Calculations on an isolated pair of neutral Br and Ru atoms (lowest electronic state found, head-on collision, by centre-of-mass energy) with scalar-relativistic LDA (remark: not checked against measurements) yield a distance of closest approach (at 1000 eV) of 0.638 Å and a distance of closest approach (at 3000 eV) of 0.460 Å. Calculations on the chromium–strontium neutral-atom pair in isolation (lowest-lying state found, central collision (b = 0), energy in the centre-of-mass frame) with scalar-relativistic r2SCAN (remark: not checked against measurements) yield a distance of closest approach (at 1000 eV) of 0.574 Å and a distance of closest approach (at 3000 eV) of 0.3958 Å. With scalar-relativistic PBE0, we obtain for the copper–niobium neutral-atom pair in isolation (lowest-lying state found, central collision (b = 0), energy in the centre-of-mass frame) (remark: not checked against measurements) a distance of closest approach (at 1 eV) of 1.856 Å, a distance of closest approach (at 3 eV) of 1.727 Å, a distance of closest approach (at 10 eV) of 1.511 Å, a distance of closest approach (at 30 eV) of 1.284 Å, a distance of closest approach (at 100 eV) of 1.030 Å and a distance of closest approach (at 300 eV) of 0.809 Å. With scalar-relativistic LDA, we obtain for the indium–hafnium neutral-atom pair in isolation (lowest-lying state found, central collision (b = 0), energy in the centre-of-mass frame) (remark: not checked against measurements) a distance of closest approach (at 300 eV) of 0.968 Å, a distance of closest approach (at 1000 eV) of 0.730 Å and a distance of closest approach (at 3000 eV) of 0.537 Å. Calculations on the phosphorus–yttrium neutral-atom pair in isolation (lowest-lying state found, central collision (b = 0), energy in the centre-of-mass frame) with scalar-relativistic LDA (remark: not checked against measurements) yield a distance of closest approach (at 1 eV) of 1.751 Å, a distance of closest approach (at 3 eV) of 1.680 Å, a distance of closest approach (at 10 eV) of 1.520 Å, a distance of closest approach (at 30 eV) of 1.297 Å, a distance of closest approach (at 100 eV) of 1.030 Å and a distance of closest approach (at 300 eV) of 0.766 Å. Calculations on the aluminum–hafnium neutral-atom pair in isolation (lowest-lying state found, central collision (b = 0), energy in the centre-of-mass frame) with scalar-relativistic ωB97M-V (remark: not checked against measurements; lacks spin-orbit coupling, which matters here) yield a distance of closest approach (at 1 eV) of 2.026 Å, a distance of closest approach (at 3 eV) of 1.862 Å, a distance of closest approach (at 10 eV) of 1.588 Å, a distance of closest approach (at 30 eV) of 1.319 Å and a distance of closest approach (at 100 eV) of 1.033 Å. Calculations on the barium–iridium neutral-atom pair in isolation (lowest-lying state found, central collision (b = 0), energy in the centre-of-mass frame) with scalar-relativistic LDA (remark: not checked against measurements) yield a distance of closest approach (at 300 eV) of 1.016 Å, a distance of closest approach (at 1000 eV) of 0.768 Å and a distance of closest approach (at 3000 eV) of 0.567 Å. With scalar-relativistic Hartree-Fock, we obtain for the silicon–barium neutral-atom pair in isolation (lowest-lying state found, central collision (b = 0), energy in the centre-of-mass frame) (remark: not checked against measurements) a distance of closest approach (at 1 eV) of 2.320 Å, a distance of closest approach (at 3 eV) of 2.106 Å, a distance of closest approach (at 10 eV) of 1.752 Å, a distance of closest approach (at 30 eV) of 1.459 Å, a distance of closest approach (at 100 eV) of 1.132 Å and a distance of closest approach (at 300 eV) of 0.822 Å. Calculations on an isolated pair of neutral O and Fe atoms (lowest electronic state found, head-on collision, by centre-of-mass energy) with scalar-relativistic Hartree-Fock (remark: not checked against measurements) yield a distance of closest approach (at 3000 eV) of 0.2336 Å. Calculations on the argon–copper neutral-atom pair in isolation (lowest-lying state found, central collision (b = 0), energy in the centre-of-mass frame) with scalar-relativistic PBE0 (remark: not checked against measurements) yield a distance of closest approach (at 1000 eV) of 0.501 Å and a distance of closest approach (at 3000 eV) of 0.3331 Å. With scalar-relativistic r2SCAN, we obtain for the ruthenium–thallium neutral-atom pair in isolation (lowest-lying state found, central collision (b = 0), energy in the centre-of-mass frame) (remark: not checked against measurements; lacks spin-orbit coupling, which matters here) a distance of closest approach (at 1 eV) of 2.057 Å, a distance of closest approach (at 3 eV) of 1.954 Å, a distance of closest approach (at 10 eV) of 1.767 Å, a distance of closest approach (at 30 eV) of 1.533 Å and a distance of closest approach (at 100 eV) of 1.248 Å. With scalar-relativistic CCSD(T), we obtain for the selenium–lanthanum neutral-atom pair in isolation (lowest-lying state found, central collision (b = 0), energy in the centre-of-mass frame) (remark: not checked against measurements) a distance of closest approach (at 1 eV) of 1.932 Å, a distance of closest approach (at 3 eV) of 1.871 Å, a distance of closest approach (at 10 eV) of 1.727 Å, a distance of closest approach (at 100 eV) of 1.216 Å, a distance of closest approach (at 300 eV) of 0.936 Å and a distance of closest approach (at 3000 eV) of 0.4813 Å. With scalar-relativistic ωB97M-V, we obtain for the potassium–arsenic neutral-atom pair in isolation (lowest-lying state found, central collision (b = 0), energy in the centre-of-mass frame) (remark: not checked against measurements) a distance of closest approach (at 1 eV) of 2.187 Å, a distance of closest approach (at 3 eV) of 1.931 Å, a distance of closest approach (at 10 eV) of 1.603 Å, a distance of closest approach (at 30 eV) of 1.322 Å, a distance of closest approach (at 100 eV) of 1.030 Å and a distance of closest approach (at 300 eV) of 0.761 Å. With scalar-relativistic CCSD(T), we obtain for the krypton–platinum neutral-atom pair in isolation (lowest-lying state found, central collision (b = 0), energy in the centre-of-mass frame) (remark: not checked against measurements) a distance of closest approach (at 300 eV) of 0.945 Å, a distance of closest approach (at 1000 eV) of 0.701 Å and a distance of closest approach (at 3000 eV) of 0.514 Å. Calculations on the vanadium–nickel neutral-atom pair in isolation (lowest-lying state found, central collision (b = 0), energy in the centre-of-mass frame) with scalar-relativistic LDA (remark: not checked against measurements) yield a distance of closest approach (at 1 eV) of 1.445 Å, a distance of closest approach (at 3 eV) of 1.388 Å, a distance of closest approach (at 10 eV) of 1.268 Å, a distance of closest approach (at 30 eV) of 1.110 Å, a distance of closest approach (at 100 eV) of 0.901 Å and a distance of closest approach (at 300 eV) of 0.701 Å. With scalar-relativistic PBE0, we obtain for the fluorine–antimony neutral-atom pair in isolation (lowest-lying state found, central collision (b = 0), energy in the centre-of-mass frame) (remark: not checked against measurements) a distance of closest approach (at 1 eV) of 1.482 Å, a distance of closest approach (at 3 eV) of 1.433 Å, a distance of closest approach (at 10 eV) of 1.321 Å, a distance of closest approach (at 30 eV) of 1.162 Å, a distance of closest approach (at 100 eV) of 0.941 Å and a distance of closest approach (at 300 eV) of 0.704 Å. With scalar-relativistic Hartree-Fock, we obtain for the arsenic–iridium neutral-atom pair in isolation (lowest-lying state found, central collision (b = 0), energy in the centre-of-mass frame) (remark: not checked against measurements) a distance of closest approach (at 1000 eV) of 0.677 Å and a distance of closest approach (at 3000 eV) of 0.501 Å. Calculations on the nitrogen–tungsten neutral-atom pair in isolation (lowest-lying state found, central collision (b = 0), energy in the centre-of-mass frame) with scalar-relativistic MP2 (remark: not checked against measurements; lacks spin-orbit coupling, which matters here) yield a distance of closest approach (at 1 eV) of 1.288 Å, a distance of closest approach (at 3 eV) of 1.256 Å, a distance of closest approach (at 10 eV) of 1.174 Å, a distance of closest approach (at 30 eV) of 1.040 Å and a distance of closest approach (at 100 eV) of 0.848 Å. With scalar-relativistic PBE0, we obtain for the neon–hafnium neutral-atom pair in isolation (lowest-lying state found, central collision (b = 0), energy in the centre-of-mass frame) (remark: not checked against measurements) a distance of closest approach (at 1000 eV) of 0.507 Å and a distance of closest approach (at 3000 eV) of 0.3474 Å. Calculations on the silicon–sulfur neutral-atom pair in isolation (lowest-lying state found, central collision (b = 0), energy in the centre-of-mass frame) with scalar-relativistic r2SCAN (remark: not checked against measurements) yield a distance of closest approach (at 1 eV) of 1.468 Å, a distance of closest approach (at 3 eV) of 1.428 Å, a distance of closest approach (at 10 eV) of 1.324 Å, a distance of closest approach (at 30 eV) of 1.154 Å, a distance of closest approach (at 100 eV) of 0.875 Å and a distance of closest approach (at 300 eV) of 0.625 Å. Calculations on the phosphorus–copper neutral-atom pair in isolation (lowest-lying state found, central collision (b = 0), energy in the centre-of-mass frame) with scalar-relativistic ωB97M-V (remark: not checked against measurements) yield a distance of closest approach (at 1 eV) of 1.609 Å, a distance of closest approach (at 3 eV) of 1.523 Å, a distance of closest approach (at 10 eV) of 1.351 Å, a distance of closest approach (at 30 eV) of 1.134 Å, a distance of closest approach (at 100 eV) of 0.884 Å and a distance of closest approach (at 300 eV) of 0.685 Å. Calculations on the phosphorus–rhodium neutral-atom pair in isolation (lowest-lying state found, central collision (b = 0), energy in the centre-of-mass frame) with scalar-relativistic LDA (remark: not checked against measurements) yield a distance of closest approach (at 1 eV) of 1.522 Å, a distance of closest approach (at 3 eV) of 1.478 Å, a distance of closest approach (at 10 eV) of 1.371 Å, a distance of closest approach (at 30 eV) of 1.211 Å, a distance of closest approach (at 100 eV) of 0.990 Å and a distance of closest approach (at 300 eV) of 0.774 Å. Calculations on an isolated pair of neutral Mg and Pt atoms (lowest electronic state found, head-on collision, by centre-of-mass energy) with scalar-relativistic Hartree-Fock (remark: not checked against measurements; lacks spin-orbit coupling, which matters here) yield a distance of closest approach (at 1 eV) of 1.974 Å, a distance of closest approach (at 3 eV) of 1.794 Å, a distance of closest approach (at 10 eV) of 1.552 Å, a distance of closest approach (at 30 eV) of 1.299 Å and a distance of closest approach (at 100 eV) of 1.025 Å. Calculations on the vanadium–osmium neutral-atom pair in isolation (lowest-lying state found, central collision (b = 0), energy in the centre-of-mass frame) with scalar-relativistic r2SCAN (remark: not checked against measurements; r2SCAN's free V atom has a configuration that isn't the lowest in CCSD(T); lacks spin-orbit coupling, which matters here) yield a distance of closest approach (at 1 eV) of 1.535 Å, a distance of closest approach (at 3 eV) of 1.491 Å, a distance of closest approach (at 10 eV) of 1.391 Å, a distance of closest approach (at 30 eV) of 1.246 Å and a distance of closest approach (at 100 eV) of 1.042 Å. Calculations on the gallium–osmium neutral-atom pair in isolation (lowest-lying state found, central collision (b = 0), energy in the centre-of-mass frame) with scalar-relativistic CCSD(T) (remark: not checked against measurements; lacks spin-orbit coupling, which matters here) yield a distance of closest approach (at 3 eV) of 1.767 Å, a distance of closest approach (at 10 eV) of 1.603 Å and a distance of closest approach (at 100 eV) of 1.120 Å. With scalar-relativistic ωB97M-V, we obtain for an isolated pair of neutral Ca and As atoms (lowest electronic state found, head-on collision, by centre-of-mass energy) (remark: not checked against measurements) a distance of closest approach (at 1000 eV) of 0.530 Å and a distance of closest approach (at 3000 eV) of 0.3621 Å. With scalar-relativistic CCSD(T), we obtain for an isolated pair of neutral Cs and Ir atoms (lowest electronic state found, head-on collision, by centre-of-mass energy) (remark: not checked against measurements) a distance of closest approach (at 300 eV) of 1.028 Å. With scalar-relativistic PBE0, we obtain for the hydrogen–tin neutral-atom pair in isolation (lowest-lying state found, central collision (b = 0), energy in the centre-of-mass frame) (remark: not checked against measurements) a distance of closest approach (at 1000 eV) of 0.2016 Å and a distance of closest approach (at 3000 eV) of 0.1079 Å. With scalar-relativistic ωB97M-V, we obtain for the nitrogen–manganese neutral-atom pair in isolation (lowest-lying state found, central collision (b = 0), energy in the centre-of-mass frame) (remark: not checked against measurements) a distance of closest approach (at 1000 eV) of 0.3531 Å and a distance of closest approach (at 3000 eV) of 0.2189 Å. With scalar-relativistic MP2, we obtain for the beryllium–titanium neutral-atom pair in isolation (lowest-lying state found, central collision (b = 0), energy in the centre-of-mass frame) (remark: not checked against measurements) a distance of closest approach (at 1 eV) of 1.804 Å, a distance of closest approach (at 3 eV) of 1.485 Å, a distance of closest approach (at 10 eV) of 1.148 Å, a distance of closest approach (at 30 eV) of 0.915 Å, a distance of closest approach (at 100 eV) of 0.678 Å and a distance of closest approach (at 300 eV) of 0.4596 Å. With scalar-relativistic r2SCAN, we obtain for the sulfur–ruthenium neutral-atom pair in isolation (lowest-lying state found, central collision (b = 0), energy in the centre-of-mass frame) (remark: not checked against measurements) a distance of closest approach (at 1 eV) of 1.610 Å, a distance of closest approach (at 3 eV) of 1.551 Å, a distance of closest approach (at 10 eV) of 1.419 Å, a distance of closest approach (at 30 eV) of 1.238 Å, a distance of closest approach (at 100 eV) of 1.002 Å and a distance of closest approach (at 300 eV) of 0.784 Å. Calculations on an isolated pair of neutral K atoms (lowest electronic state found, head-on collision, by centre-of-mass energy) with scalar-relativistic Hartree-Fock (remark: not checked against measurements) yield a distance of closest approach (at 1 eV) of 2.775 Å, a distance of closest approach (at 3 eV) of 2.217 Å, a distance of closest approach (at 10 eV) of 1.772 Å, a distance of closest approach (at 30 eV) of 1.408 Å, a distance of closest approach (at 100 eV) of 1.006 Å and a distance of closest approach (at 300 eV) of 0.734 Å.